Relaxed structures from a DFT study of these cases:
- a 2-atom Ru cluster on α-cristobalite SiO2(101) with 2.4 OSiMe3 and 2.4 OH per nm²
- a single Ru adatom on α-cristobalite SiO2(101) with 2.4 OSiMe3 and 2.4 OH per nm²
- a 3-atom Ru cluster on α-cristobalite SiO2(101) with 2.4 OSiMe3 and 2.4 OH per nm²
- a 4-atom Ru cluster on α-cristobalite SiO2(101) with 2.4 OSiMe3 and 2.4 OH per nm²
- a 5-atom Ru cluster on α-cristobalite SiO2(101) with 2.4 OSiMe3 and 2.4 OH per nm²
- a 6-atom Ru cluster on α-cristobalite SiO2(101) with 2.4 OSiMe3 and 2.4 OH per nm²

They can include metastable forms and reference structures, such as a clean host or a free molecule. Learned potentials proposed many of the starting structures, and made any amorphous part.

A slab (C12H48O64Ru3Si36, net moment 6 μB), relaxed in r2SCAN+rVV10 with the first 40 atoms held:
163
Lattice="12.8567 0 0 -2.0524 12.6918 0 0 0 30.6" pbc="T T F"
H 7.08 2.814 2
H 3.353 5.987 2
H -0.375 9.16 2
H 8.755 12.333 2
H 1.73 0.184 2.474
H 10.859 3.357 2.474
H 7.132 6.53 2.474
H 3.405 9.703 2.474
O 5.86 1.102 3.332
O 2.133 4.275 3.332
O 11.262 7.448 3.332
O 7.535 10.621 3.332
Si 6.589 2.542 3.355
Si 2.862 5.715 3.355
Si -0.866 8.888 3.355
Si 8.264 12.061 3.355
Si 2.254 0.294 3.843
O 9.266 0.518 3.774
Si 11.383 3.467 3.843
O 5.539 3.691 3.774
Si 7.656 6.64 3.843
O 1.812 6.864 3.774
Si 3.929 9.813 3.843
O 10.942 10.037 3.774
O 0 2.816 3.898
O 9.129 5.989 3.898
O 5.402 9.162 3.898
O 1.675 12.335 3.898
Si 5.232 0.017 4.345
O 2.383 1.84 4.29
Si 1.505 3.19 4.345
O 11.512 5.013 4.29
Si 10.634 6.363 4.345
O 7.785 8.186 4.29
Si 6.907 9.536 4.345
O 4.058 11.358 4.29
O 7.806 2.577 4.414
O 4.078 5.75 4.414
O 0.351 8.923 4.414
O 9.48 12.096 4.414
Si 9.105 1.727 4.83
Si 5.374 4.89 4.848
Si 1.65 8.064 4.848
Si 10.773 11.236 4.848
O 10.413 2.671 4.866
O 6.681 5.841 4.865
O 2.953 9.021 4.866
O -0.772 12.182 4.868
O 5.301 0.628 5.84
O 1.559 3.81 5.84
O 10.704 6.984 5.834
O 6.903 10.14 5.862
O 8.879 1.146 6.309
O 5.16 4.275 6.324
O 1.463 7.469 6.334
O 10.512 10.656 6.33
O 0.451 1.896 7.224
O 9.487 5.102 7.176
O 2.055 11.456 7.237
Si 4.807 0.222 7.318
Si 1.089 3.379 7.323
Si 10.194 6.553 7.302
O 5.787 8.265 7.282
Si 6.46 9.729 7.369
O 11.062 0.606 7.691
O -0.185 10.104 7.694
Si 9.578 1.222 7.754
O 3.704 1.282 7.821
O 7.311 3.725 7.776
Si 5.815 4.337 7.801
Si 2.076 7.533 7.83
O 9.105 7.626 7.808
Si -1.684 10.693 7.803
O -0.033 4.405 7.864
O 3.574 6.949 7.868
O 5.396 10.784 7.998
Si 1.291 10.444 8.233
Si 12.541 0.918 8.265
O 9.673 2.736 8.323
Si 8.809 4.102 8.256
O 5.914 5.859 8.325
Si 5.087 7.257 8.348
O 6.029 0.236 8.371
O 2.322 3.428 8.364
O 11.417 6.543 8.352
O 2.102 9.065 8.363
O 7.724 9.755 8.378
O -1.578 12.205 8.376
O 8.665 0.34 8.73
Si 3.581 2.532 8.845
O 4.91 3.449 8.8
Si -0.16 5.687 8.847
O 1.154 6.622 8.779
O 10.307 9.782 8.809
Si 8.98 8.854 8.853
Si 5.287 12.13 8.883
O 8.856 4.748 9.745
O 1.195 11.111 9.738
O 12.514 1.56 9.75
O 5.23 7.908 9.807
H 1.01 12.055 9.84
H 12.196 2.461 9.866
H 8.379 5.57 9.899
O 3.356 1.921 10.314
H 7.418 2.363 10.253
O 8.794 8.246 10.324
O -0.34 5.168 10.359
H 4.513 8.008 10.494
O 5.206 11.914 10.496
H -0.015 8.112 10.714
H 6.543 9.854 10.838
H 11.076 7.966 10.858
H 5.93 1.87 11.049
H 9.956 1.431 11.061
H 8.095 12.378 11.098
C 7.006 1.977 11.186
H 6.567 6.329 11.158
H 3.475 4.833 11.29
C -0.836 7.786 11.368
Ru 1.941 9.788 11.477
Si 7.802 0.36 11.639
C 9.662 0.527 11.598
H 0.784 3.189 11.631
Ru 4.337 10.015 11.719
H 4.988 4.073 11.78
Si -0.534 6.001 11.798
Si 8.047 8.213 11.808
Si 3.135 2.446 11.887
C 6.854 9.634 11.862
H 0.879 1.478 12.038
H 7.186 2.733 11.955
C 3.921 4.133 12.004
C 7.197 6.571 12.016
H 10.031 5.125 12.076
C 1.313 2.458 12.244
H 7.9 5.754 12.192
H 1.875 6.229 12.178
H -0.789 8.412 12.262
H 7.309 10.524 12.297
H 5.984 9.283 12.505
H 3.854 0.191 12.647
H 10.069 0.593 12.611
C 10.945 5.11 12.672
Ru 3.046 8.268 12.658
H 11.234 4.062 12.801
C 1.026 5.936 12.813
H 6.532 6.624 12.883
C 3.957 1.218 13.016
H 3.809 4.569 13
H 9.849 9.398 13.024
H 5.021 1.417 13.136
C 9.284 8.475 13.171
H 1.131 2.694 13.296
H 1.245 4.964 13.253
H 9.991 7.655 13.276
H 4.176 12.042 13.31
C 5.195 12.448 13.313
H 0.94 6.673 13.621
H 10.732 5.517 13.663
H 5.86 11.688 13.726
H 7.254 0.601 14.01
H 3.501 1.254 14.008
H 8.737 8.569 14.114

A slab (C12H48O64Ru3Si36, net moment 6 μB), relaxed in r2SCAN+rVV10 with the first 40 atoms held:
163
Lattice="12.8567 0 0 -2.0524 12.6918 0 0 0 30.6" pbc="T T F"
H 7.08 2.814 2
H 3.353 5.987 2
H -0.375 9.16 2
H 8.755 12.333 2
H 1.73 0.184 2.474
H 10.859 3.357 2.474
H 7.132 6.53 2.474
H 3.405 9.703 2.474
O 5.86 1.102 3.332
O 2.133 4.275 3.332
O 11.262 7.448 3.332
O 7.535 10.621 3.332
Si 6.589 2.542 3.355
Si 2.862 5.715 3.355
Si -0.866 8.888 3.355
Si 8.264 12.061 3.355
Si 2.254 0.294 3.843
O 9.266 0.518 3.774
Si 11.383 3.467 3.843
O 5.539 3.691 3.774
Si 7.656 6.64 3.843
O 1.812 6.864 3.774
Si 3.929 9.813 3.843
O 10.942 10.037 3.774
O 0 2.816 3.898
O 9.129 5.989 3.898
O 5.402 9.162 3.898
O 1.675 12.335 3.898
Si 5.232 0.017 4.345
O 2.383 1.84 4.29
Si 1.505 3.19 4.345
O 11.512 5.013 4.29
Si 10.634 6.363 4.345
O 7.785 8.186 4.29
Si 6.907 9.536 4.345
O 4.058 11.358 4.29
O 7.806 2.577 4.414
O 4.078 5.75 4.414
O 0.351 8.923 4.414
O 9.48 12.096 4.414
Si 9.106 1.727 4.83
Si 5.374 4.889 4.846
Si 1.649 8.063 4.845
Si 10.774 11.236 4.846
O 10.413 2.673 4.865
O 6.68 5.842 4.866
O 2.951 9.021 4.866
O -0.772 12.184 4.867
O 5.301 0.63 5.841
O 1.554 3.817 5.838
O 10.7 6.99 5.833
O 6.901 10.132 5.866
O 8.895 1.145 6.311
O 5.165 4.255 6.313
O 1.453 7.455 6.323
O 10.525 10.651 6.33
O 0.498 1.884 7.228
O 9.53 5.094 7.185
O 2.108 11.438 7.247
Si 4.837 0.214 7.327
Si 1.12 3.374 7.328
Si 10.226 6.55 7.311
O 5.811 8.272 7.34
Si 6.49 9.729 7.386
O 11.1 0.611 7.673
Si 9.614 1.221 7.748
O 7.344 3.703 7.729
O -0.145 10.097 7.662
Si 5.846 4.315 7.777
O 3.617 6.925 7.767
Si 2.12 7.506 7.796
Si -1.645 10.681 7.79
O 3.726 1.252 7.859
O -0.005 4.378 7.907
O 9.136 7.605 7.853
O 5.434 10.782 8.031
Si 8.828 4.091 8.245
Si 1.333 10.411 8.218
Si 12.579 0.905 8.259
O 9.703 2.732 8.325
O 2.373 3.431 8.342
O 5.962 5.836 8.289
O 11.473 6.548 8.333
O 2.151 9.039 8.327
O 6.077 0.243 8.361
Si 5.103 7.215 8.354
O 7.778 9.769 8.365
O -1.542 12.191 8.368
O 8.714 0.331 8.73
O 4.958 3.425 8.788
O 1.219 6.595 8.766
O 10.36 9.765 8.805
Si 3.615 2.529 8.852
Si -0.113 5.689 8.853
Si 9.018 8.861 8.864
Si 5.327 12.14 8.892
O 8.829 4.739 9.735
O 1.209 11.081 9.726
O 12.55 1.533 9.75
H 0.948 12.009 9.808
H 12.218 2.428 9.873
H 8.301 5.532 9.874
O 5.144 7.661 9.885
H 7.308 2.381 10.148
O 3.373 1.962 10.334
H 4.656 8.448 10.316
O -0.303 5.224 10.381
O 8.816 8.303 10.353
O 5.239 11.97 10.518
H 0.138 8.168 10.716
H 11.22 8.105 10.814
H 9.917 1.6 10.944
H 6.272 9.58 10.961
H 5.886 1.896 11.056
C 6.963 2.039 11.125
H 8.158 12.569 11.093
H 3.465 4.897 11.274
H 6.538 6.471 11.379
C -0.715 7.882 11.35
C 9.677 0.717 11.54
Ru 1.973 9.908 11.495
Si 7.825 0.475 11.622
H 0.789 3.233 11.628
Ru 4.333 10.135 11.654
H 7.166 2.843 11.838
H 4.984 4.149 11.757
Si -0.488 6.088 11.8
Si 3.148 2.509 11.897
Si 8.116 8.303 11.855
C 6.873 9.684 11.887
H 7.357 10.661 11.903
H 0.9 1.524 12.047
C 3.918 4.205 11.989
H 10.07 5.23 12.019
C 7.29 6.665 12.147
C 1.323 2.51 12.248
H 7.999 5.836 12.189
H 1.904 6.361 12.248
H -0.67 8.51 12.244
H 10.081 0.873 12.544
H 3.879 0.272 12.704
C 10.953 5.247 12.661
C 1.05 6.006 12.843
Ru 3.17 8.425 12.752
H 6.232 9.581 12.782
H 11.234 4.206 12.852
H 9.934 9.591 12.93
H 3.814 4.645 12.984
C 3.977 1.308 13.051
H 6.765 6.692 13.107
H 5.04 1.515 13.17
H 1.287 5.017 13.232
C 9.39 8.671 13.158
H 1.135 2.75 13.297
H 10.117 7.871 13.281
C 5.3 12.609 13.332
H 4.287 12.202 13.397
H 10.691 5.699 13.618
H 0.928 6.69 13.69
H 5.989 11.859 13.722
H 7.413 0.787 13.997
H 3.519 1.363 14.042
H 8.883 8.813 14.116

A slab (C12H48O64Ru3Si36, net moment 6 μB), relaxed in r2SCAN+rVV10 with the first 40 atoms held:
163
Lattice="12.8567 0 0 -2.0524 12.6918 0 0 0 30.6" pbc="T T F"
H 7.08 2.814 2
H 3.353 5.987 2
H -0.375 9.16 2
H 8.755 12.333 2
H 1.73 0.184 2.474
H 10.859 3.357 2.474
H 7.132 6.53 2.474
H 3.405 9.703 2.474
O 5.86 1.102 3.332
O 2.133 4.275 3.332
O 11.262 7.448 3.332
O 7.535 10.621 3.332
Si 6.589 2.542 3.355
Si 2.862 5.715 3.355
Si -0.866 8.888 3.355
Si 8.264 12.061 3.355
Si 2.254 0.294 3.843
O 9.266 0.518 3.774
Si 11.383 3.467 3.843
O 5.539 3.691 3.774
Si 7.656 6.64 3.843
O 1.812 6.864 3.774
Si 3.929 9.813 3.843
O 10.942 10.037 3.774
O 0 2.816 3.898
O 9.129 5.989 3.898
O 5.402 9.162 3.898
O 1.675 12.335 3.898
Si 5.232 0.017 4.345
O 2.383 1.84 4.29
Si 1.505 3.19 4.345
O 11.512 5.013 4.29
Si 10.634 6.363 4.345
O 7.785 8.186 4.29
Si 6.907 9.536 4.345
O 4.058 11.358 4.29
O 7.806 2.577 4.414
O 4.078 5.75 4.414
O 0.351 8.923 4.414
O 9.48 12.096 4.414
Si 9.103 1.724 4.832
Si 5.377 4.893 4.848
Si 1.649 8.068 4.84
O 10.411 2.671 4.867
O 6.681 5.848 4.865
O 2.957 9.015 4.866
Si 10.778 11.229 4.858
O -0.779 12.191 4.868
O 5.246 0.631 5.839
O 1.57 3.835 5.827
O 10.666 7.008 5.828
O 6.921 10.17 5.837
O 8.879 1.123 6.305
O 5.197 4.303 6.339
O 1.424 7.478 6.321
O 10.608 10.597 6.345
O 0.415 1.972 7.215
O 9.514 5.161 7.248
Si 4.798 0.242 7.346
Si 1.105 3.432 7.316
Si 10.215 6.616 7.326
O 5.83 8.307 7.299
Si 6.475 9.788 7.342
O 2.091 11.457 7.308
O 11.071 0.592 7.684
Si 9.581 1.212 7.749
O 3.616 6.929 7.684
O 7.345 3.776 7.822
Si 5.843 4.368 7.819
Si 2.127 7.548 7.771
Si -1.596 10.702 7.827
O 3.714 1.313 7.878
O -0.009 4.465 7.855
O 9.159 7.699 7.89
O -0.11 10.084 7.88
O 5.387 10.829 7.925
Si 12.557 0.92 8.199
O -1.502 12.258 8.246
O 6.087 0.326 8.313
O 9.722 2.739 8.262
Si 8.858 4.106 8.287
O 11.495 6.633 8.306
Si 5.077 7.268 8.286
O 2.242 9.057 8.33
O 7.756 9.862 8.323
O 2.335 3.465 8.351
O 5.93 5.896 8.361
Si 1.399 10.448 8.377
O 8.693 0.345 8.759
O 4.928 3.49 8.806
Si -0.106 5.756 8.821
O 1.238 6.652 8.773
Si 3.592 2.579 8.874
Si 8.964 8.959 8.886
O 10.328 9.869 8.881
Si 5.286 12.156 8.855
O 12.556 1.503 9.741
O 8.967 4.663 9.804
O 5.006 7.845 9.801
O 1.498 11.103 9.838
H 12.169 2.367 9.923
H 4.561 8.685 9.948
H 8.326 5.312 10.108
O -0.304 5.276 10.346
O 3.349 2.114 10.389
H -0.441 8.261 10.35
O 8.671 8.465 10.378
H 0.723 11.198 10.44
O 5.114 11.783 10.405
H 7.575 2.223 10.56
H 10.769 7.681 10.727
H 6.708 6.14 10.931
H 5.902 1.814 10.95
H 3.725 5.129 11.119
C -1.093 7.852 11.133
H 6.279 9.923 11.216
Ru -1.58 10.364 11.186
H 9.821 0.614 11.258
C 6.926 1.79 11.326
Ru 0.537 0.113 11.425
H 0.846 3.539 11.452
H 5.169 4.238 11.601
H 1.964 7.022 11.581
Si 7.474 0.054 11.742
Si -0.365 6.24 11.711
C 7.294 6.38 11.823
Si 7.907 8.141 11.823
Si 3.196 2.81 11.893
C 4.124 4.426 11.856
H 8.089 5.646 11.972
H -1.113 8.553 12.011
C 9.306 0.121 12.087
C 6.482 9.3 12.086
H 6.986 2.441 12.202
H 7.729 11.842 12.229
C 1.385 3.04 12.258
H 5.57 8.747 12.319
C 1.329 6.618 12.373
H 0.919 2.061 12.479
H 10.406 5.213 12.511
H 6.607 6.262 12.666
H 4.103 4.92 12.831
H 1.837 5.761 12.811
H 3.391 11.895 12.826
C 11.41 5.339 12.921
H 6.697 9.963 12.925
H 3.528 0.658 13
H 9.496 0.713 12.987
Ru -0.719 11.433 13.017
H 11.81 4.342 13.121
H 1.239 7.39 13.143
C 4.434 12.005 13.13
C 3.883 1.677 13.19
H 4.97 1.668 13.232
H 1.258 3.626 13.172
H 9.9 7.608 13.229
C 9.11 8.358 13.22
H 9.586 9.346 13.202
H 4.807 11.016 13.397
H 11.332 5.865 13.875
H 4.461 12.629 14.026
H 3.504 1.975 14.171
H 8.559 8.27 14.162

A slab (C12H48O64Ru3Si36, net moment 4 μB), relaxed in r2SCAN+rVV10 with the first 40 atoms held:
163
Lattice="12.8567 0 0 -2.0524 12.6918 0 0 0 30.6" pbc="T T F"
H 7.08 2.814 2
H 3.353 5.987 2
H -0.375 9.16 2
H 8.755 12.333 2
H 1.73 0.184 2.474
H 10.859 3.357 2.474
H 7.132 6.53 2.474
H 3.405 9.703 2.474
O 5.86 1.102 3.332
O 2.133 4.275 3.332
O 11.262 7.448 3.332
O 7.535 10.621 3.332
Si 6.589 2.542 3.355
Si 2.862 5.715 3.355
Si -0.866 8.888 3.355
Si 8.264 12.061 3.355
Si 2.254 0.294 3.843
O 9.266 0.518 3.774
Si 11.383 3.467 3.843
O 5.539 3.691 3.774
Si 7.656 6.64 3.843
O 1.812 6.864 3.774
Si 3.929 9.813 3.843
O 10.942 10.037 3.774
O 0 2.816 3.898
O 9.129 5.989 3.898
O 5.402 9.162 3.898
O 1.675 12.335 3.898
Si 5.232 0.017 4.345
O 2.383 1.84 4.29
Si 1.505 3.19 4.345
O 11.512 5.013 4.29
Si 10.634 6.363 4.345
O 7.785 8.186 4.29
Si 6.907 9.536 4.345
O 4.058 11.358 4.29
O 7.806 2.577 4.414
O 4.078 5.75 4.414
O 0.351 8.923 4.414
O 9.48 12.096 4.414
Si 9.104 1.725 4.836
Si 1.646 8.065 4.837
Si 10.776 11.237 4.848
O 10.413 2.669 4.865
Si 5.376 4.89 4.853
O 6.681 5.846 4.865
O 2.953 9.017 4.868
O -0.771 12.187 4.867
O 5.284 0.651 5.831
O 1.534 3.806 5.845
O 10.738 6.985 5.826
O 6.907 10.121 5.87
O 8.874 1.151 6.319
O 5.189 4.297 6.343
O 1.409 7.461 6.311
O 10.56 10.643 6.334
O 9.637 5.039 7.194
O 2.18 11.409 7.228
Si 4.887 0.201 7.326
O 0.552 1.862 7.291
Si 10.289 6.515 7.299
O 5.87 8.227 7.345
Si 1.153 3.36 7.352
Si 6.526 9.703 7.394
O 11.119 0.628 7.591
O 3.624 6.917 7.634
Si 9.618 1.191 7.747
O 7.385 3.784 7.741
O -0.101 10.137 7.702
Si 5.867 4.321 7.814
Si 2.124 7.483 7.753
O 9.162 7.544 7.808
Si -1.626 10.668 7.803
O 3.759 1.185 7.924
O 0.038 4.351 7.976
O 5.46 10.723 8.06
Si 1.398 10.401 8.206
O 6.17 0.241 8.291
Si 12.563 0.889 8.27
O 2.452 3.43 8.306
Si 8.883 4.088 8.271
O 11.539 6.558 8.315
Si 5.065 7.207 8.31
O 2.186 9.006 8.323
O 7.831 9.716 8.348
O 9.682 2.687 8.368
O 5.893 5.825 8.416
O -1.573 12.168 8.407
O 8.793 0.241 8.735
O 5.02 3.358 8.789
O 1.283 6.566 8.762
Si 9.062 8.789 8.833
O 10.404 9.696 8.784
Si 3.652 2.501 8.868
Si -0.071 5.691 8.883
Si 5.367 12.104 8.912
O 1.405 11.018 9.745
O 12.44 1.487 9.769
O 8.912 4.754 9.751
O 4.896 7.8 9.814
H 12.032 2.349 9.896
H 8.603 5.66 9.859
H 4.253 8.566 9.947
H 1.083 11.916 9.898
O 8.878 8.147 10.294
O 3.36 1.995 10.363
O -0.272 5.309 10.425
H 7.308 2.261 10.549
O 5.165 11.899 10.485
H 0.228 8.284 10.69
H 11.313 8.208 10.762
H 6.284 9.719 10.89
H 9.875 0.638 11.07
H 5.721 1.723 11.088
H 3.413 5.01 11.109
H 7.709 10.701 11.182
C -0.629 8.004 11.315
Ru 2.73 10.125 11.326
C 6.762 1.82 11.39
H 6.479 6.611 11.362
H 0.737 3.377 11.476
H 4.942 4.249 11.571
C 7.108 9.882 11.586
Si 7.532 0.176 11.819
C 3.888 4.351 11.843
Si -0.409 6.227 11.822
Si 8.159 8.384 11.781
Si 3.085 2.667 11.874
C 9.362 0.521 12.027
H 0.841 1.693 11.996
Ru 4.218 8.602 12.13
H 6.824 2.531 12.217
C 1.251 2.693 12.153
H 10.11 5.483 12.152
C 7.177 6.848 12.168
H -0.597 8.659 12.188
H 7.81 5.972 12.336
H 1.972 6.648 12.303
H 6.677 10.21 12.534
H 9.459 1.472 12.563
H 7.837 12.457 12.608
C 11.035 5.427 12.729
H 3.836 4.849 12.814
C 1.142 6.179 12.841
H 3.801 0.507 12.868
H 11.269 4.366 12.861
H 10.004 9.62 12.858
H 6.595 7.001 13.085
C 9.431 8.72 13.092
C 3.841 1.561 13.166
H 1.023 2.991 13.179
H 1.441 5.184 13.161
H 10.13 7.901 13.243
H 4.884 1.806 13.364
Ru 3.519 10.511 13.392
C 4.812 12.085 13.374
H 10.861 5.851 13.72
H 0.978 6.787 13.736
H 4.542 9.095 13.8
H 6.261 0.141 13.92
H 8.91 8.896 14.038
H 5.647 11.796 14.028
H 3.29 1.66 14.104

A slab (C12H48O64Ru3Si36, net moment 6 μB), relaxed in PBEsol with the first 40 atoms held:
163
Lattice="12.8567 0 0 -2.0524 12.6918 0 0 0 30.6" pbc="T T F"
H 7.08 2.814 2
H 3.353 5.987 2
H -0.375 9.16 2
H 8.755 12.333 2
H 1.73 0.184 2.474
H 10.859 3.357 2.474
H 7.132 6.53 2.474
H 3.405 9.703 2.474
O 5.86 1.102 3.332
O 2.133 4.275 3.332
O 11.262 7.448 3.332
O 7.535 10.621 3.332
Si 6.589 2.542 3.355
Si 2.862 5.715 3.355
Si -0.866 8.888 3.355
Si 8.264 12.061 3.355
Si 2.254 0.294 3.843
O 9.266 0.518 3.774
Si 11.383 3.467 3.843
O 5.539 3.691 3.774
Si 7.656 6.64 3.843
O 1.812 6.864 3.774
Si 3.929 9.813 3.843
O 10.942 10.037 3.774
O 0 2.816 3.898
O 9.129 5.989 3.898
O 5.402 9.162 3.898
O 1.675 12.335 3.898
Si 5.232 0.017 4.345
O 2.383 1.84 4.29
Si 1.505 3.19 4.345
O 11.512 5.013 4.29
Si 10.634 6.363 4.345
O 7.785 8.186 4.29
Si 6.907 9.536 4.345
O 4.058 11.358 4.29
O 7.806 2.577 4.414
O 4.078 5.75 4.414
O 0.351 8.923 4.414
O 9.48 12.096 4.414
Si 9.106 1.725 4.843
O 10.419 2.672 4.883
Si 5.377 4.887 4.859
O 6.686 5.843 4.882
Si 1.653 8.064 4.859
O 2.959 9.024 4.882
Si 10.777 11.236 4.86
O -0.765 12.185 4.883
O 10.695 6.989 5.843
O 5.307 0.627 5.852
O 1.554 3.807 5.853
O 6.907 10.132 5.874
O 8.867 1.144 6.329
O 5.158 4.263 6.339
O 1.466 7.473 6.356
O 10.523 10.664 6.356
O 9.48 5.108 7.198
Si 4.832 0.237 7.348
O 0.467 1.896 7.271
Si 10.191 6.562 7.323
O 5.775 8.281 7.338
O 2.076 11.466 7.281
Si 1.102 3.385 7.352
Si 6.467 9.741 7.395
O 11.07 0.597 7.684
O -0.17 10.117 7.742
Si 9.587 1.231 7.773
O 7.32 3.699 7.793
Si 5.828 4.337 7.817
Si -1.678 10.706 7.84
O 3.722 1.298 7.859
O -0.026 4.409 7.909
O 3.583 6.937 7.901
Si 2.088 7.541 7.857
O 9.099 7.632 7.851
O 5.409 10.817 8.012
Si 12.532 0.926 8.309
O 9.709 2.748 8.344
Si 8.814 4.101 8.288
O 5.955 5.865 8.326
Si 1.31 10.457 8.286
O 6.055 0.269 8.411
O 2.341 3.452 8.395
O 11.422 6.561 8.374
Si 5.097 7.25 8.405
O 2.13 9.075 8.403
O 7.734 9.78 8.412
O -1.577 12.213 8.44
O 8.693 0.367 8.795
O 1.161 6.641 8.824
Si 3.596 2.549 8.891
O 4.929 3.472 8.854
Si -0.157 5.702 8.887
Si 8.982 8.865 8.902
O 10.322 9.784 8.853
Si 5.31 12.148 8.93
O 12.453 1.567 9.801
O 8.853 4.726 9.791
O 1.225 11.123 9.804
H 12.182 2.498 9.882
O 5.246 7.802 9.907
H 1.086 12.086 9.899
H 8.348 5.543 9.954
O 3.363 1.936 10.366
O -0.345 5.199 10.413
O 8.795 8.278 10.389
H 7.532 2.377 10.496
O 5.22 11.886 10.542
H 4.502 8.044 10.563
H 0.003 8.216 10.811
H 11.077 7.983 10.923
H 6.557 9.878 10.934
H 10.046 1.122 11.098
H 5.989 1.869 11.22
H 6.574 6.306 11.284
C 7.074 1.932 11.393
C -0.824 7.835 11.446
Ru 1.98 9.818 11.5
H 3.71 4.761 11.649
H 8.108 12.118 11.603
H 0.857 3.336 11.653
Si 7.805 0.264 11.765
C 9.665 0.384 11.819
Ru 4.35 9.959 11.814
Si -0.439 6.065 11.853
H 1.995 6.327 11.924
Si 8.049 8.205 11.884
H 0.763 1.601 12.03
Si 3.118 2.357 11.976
C 6.776 9.559 11.968
H 5.126 3.81 12.144
H 8.048 5.713 12.141
C 7.296 6.516 12.089
H 7.257 2.626 12.229
C 1.291 2.535 12.273
C 4.045 3.942 12.306
H 10.183 5.125 12.345
H -0.817 8.449 12.361
H 5.859 9.067 12.498
H 7.158 10.414 12.544
Ru 2.989 8.145 12.558
C 1.229 6.066 12.703
H 1.378 12.663 12.662
H 9.979 0.703 12.828
C 11.147 5.168 12.875
H 4.872 0.935 13.03
C 3.774 0.961 13.015
H 11.478 4.13 13.05
H 6.728 6.494 13.036
H 9.838 9.462 13.078
H 1.526 5.117 13.171
C 9.291 8.519 13.238
H 1.101 2.775 13.332
H 3.897 4.271 13.348
H 10.024 7.707 13.343
H 4.133 11.721 13.26
C 5.1 12.271 13.381
H 1.218 6.862 13.482
H 10.994 5.642 13.857
H 5.814 11.604 13.885
H 6.939 0.415 14.073
H 3.429 1.076 14.055
H 8.743 8.608 14.192

A slab (C12H48O64Ru3Si36, net moment 6 μB), relaxed in rev-vdW-DF2 with the first 40 atoms held:
163
Lattice="12.8567 0 0 -2.0524 12.6918 0 0 0 30.6" pbc="T T F"
H 7.08 2.814 2
H 3.353 5.987 2
H -0.375 9.16 2
H 8.755 12.333 2
H 1.73 0.184 2.474
H 10.859 3.357 2.474
H 7.132 6.53 2.474
H 3.405 9.703 2.474
O 5.86 1.102 3.332
O 2.133 4.275 3.332
O 11.262 7.448 3.332
O 7.535 10.621 3.332
Si 6.589 2.542 3.355
Si 2.862 5.715 3.355
Si -0.866 8.888 3.355
Si 8.264 12.061 3.355
Si 2.254 0.294 3.843
O 9.266 0.518 3.774
Si 11.383 3.467 3.843
O 5.539 3.691 3.774
Si 7.656 6.64 3.843
O 1.812 6.864 3.774
Si 3.929 9.813 3.843
O 10.942 10.037 3.774
O 0 2.816 3.898
O 9.129 5.989 3.898
O 5.402 9.162 3.898
O 1.675 12.335 3.898
Si 5.232 0.017 4.345
O 2.383 1.84 4.29
Si 1.505 3.19 4.345
O 11.512 5.013 4.29
Si 10.634 6.363 4.345
O 7.785 8.186 4.29
Si 6.907 9.536 4.345
O 4.058 11.358 4.29
O 7.806 2.577 4.414
O 4.078 5.75 4.414
O 0.351 8.923 4.414
O 9.48 12.096 4.414
Si 9.105 1.723 4.847
O 10.421 2.671 4.892
Si 5.374 4.885 4.866
O 6.688 5.842 4.892
Si 1.65 8.06 4.866
O 2.961 9.02 4.893
Si 10.774 11.232 4.868
O -0.763 12.183 4.894
O 1.57 3.816 5.85
O 10.709 6.991 5.845
O 5.315 0.627 5.854
O 6.894 10.136 5.881
O 8.859 1.127 6.329
O 5.141 4.254 6.346
O 1.44 7.454 6.357
O 10.506 10.643 6.359
O 0.436 1.887 7.221
O 9.448 5.106 7.169
Si 4.794 0.227 7.334
Si 1.073 3.381 7.333
Si 10.171 6.559 7.314
O 5.747 8.268 7.328
O 2.047 11.446 7.254
Si 6.434 9.738 7.401
O 11.054 0.562 7.71
O -0.187 10.063 7.744
Si 9.574 1.214 7.779
O 3.669 1.296 7.801
O 7.299 3.67 7.802
Si 5.804 4.313 7.831
O -0.069 4.413 7.85
O 9.071 7.643 7.81
Si -1.688 10.68 7.845
O 3.554 6.888 7.895
Si 2.06 7.513 7.862
O 5.363 10.805 8.027
Si 12.536 0.912 8.289
O 9.705 2.741 8.336
Si 8.8 4.093 8.27
O 5.939 5.846 8.348
Si 1.297 10.432 8.277
O 5.994 0.262 8.43
O 2.286 3.438 8.416
O 11.373 6.542 8.405
Si 5.067 7.23 8.392
O 2.133 9.053 8.403
O 7.692 9.769 8.438
O -1.559 12.202 8.418
O 8.65 0.364 8.788
O 1.123 6.624 8.835
Si 3.55 2.518 8.876
O 4.888 3.445 8.856
Si -0.192 5.669 8.883
Si 8.953 8.848 8.898
O 10.289 9.783 8.87
Si 5.263 12.148 8.939
O 12.495 1.579 9.774
O 8.845 4.746 9.768
O 1.208 11.116 9.787
H 12.181 2.496 9.867
H 8.377 5.588 9.909
O 5.189 7.833 9.885
H 1.04 12.074 9.884
O 3.327 1.846 10.331
H 7.516 2.468 10.436
O -0.362 5.093 10.387
O 8.771 8.197 10.366
H 4.44 8.014 10.527
O 5.193 11.931 10.566
H 11.061 7.895 10.899
H -0.01 8.039 10.896
H 6.516 9.835 10.87
H 10.011 1.386 11.043
H 5.974 1.904 11.108
H 6.525 6.28 11.244
H 8.144 12.328 11.236
C 7.046 2.012 11.318
H 3.358 4.737 11.46
C -0.886 7.689 11.475
Ru 1.89 9.805 11.572
Si 7.837 0.37 11.723
C 9.706 0.526 11.656
H 0.715 3 11.753
Ru 4.3 10.033 11.795
Si 3.102 2.302 11.943
H 4.917 3.997 11.887
Si -0.614 5.882 11.862
Si 8.019 8.183 11.867
C 6.833 9.621 11.901
H 9.952 4.922 11.998
H 0.857 1.264 12.086
C 3.844 4.01 12.13
C 7.169 6.535 12.098
H 7.17 2.719 12.154
C 1.277 2.251 12.326
H 7.881 5.717 12.279
H 7.309 10.513 12.328
H 1.772 6.22 12.43
H -0.905 8.286 12.399
H 3.924 0.022 12.572
H 5.959 9.289 12.563
H 10.106 0.681 12.672
C 10.83 4.951 12.657
H 11.146 3.909 12.833
Ru 3.027 8.324 12.81
C 3.965 1.035 13.012
C 0.899 5.785 12.956
H 6.508 6.602 12.98
H 9.851 9.363 13.088
H 5.022 1.281 13.175
H 3.733 4.386 13.159
H 1.156 4.773 13.29
C 9.242 8.462 13.253
H 1.116 2.439 13.4
H 9.916 7.613 13.42
H 4.294 11.907 13.414
C 5.269 12.432 13.413
H 10.541 5.377 13.629
H 0.711 6.405 13.849
H 6.018 11.756 13.849
H 3.481 0.98 13.999
H 7.221 0.601 14.098
H 8.662 8.617 14.179
